rhombohedral lanthanum aluminate, Ca_La–Sr_La center
functional: HSE06
remark: the host may rearrange around Ca_La–Sr_La(0)
M_tot (q = 0): 0 μ_B

θ-alumina, Hf_Al–Va_O center
functional: HSE06
M_tot (q = +1): 0 μ_B
M_tot (q = 0): 1 μ_B
M_tot (q = -1): 0 μ_B

zinc-blende GaAs [F-43m], Si on As's site next to Zn on Ga's site
functional: HSE06
M_tot (q = 0): 0 μ_B
M_tot (q = -1): 1 μ_B
M_tot (q = -2): 0 μ_B

alpha-quartz silica [P3_221], N_O–Va_O center
functional: HSE06
remark: N_O–v_O(+2) is lower with its parts further apart; a lower state of N_O–v_O(+2) may be missing; N_O–v_O(+2) may not be converged
M_tot (q = +2): 1 μ_B

m-zirconia, Ca_Zr–N_O center
functional: HSE06
M_tot (q = +3): 0 μ_B
M_tot (q = +2): 1 μ_B
M_tot (q = +1): 2 μ_B
M_tot (q = -3): 0 μ_B

monoclinic HfO2 [P21/c], W on Hf's site next to interstitial O
functional: HSE06
M_tot (q = +4): 0 μ_B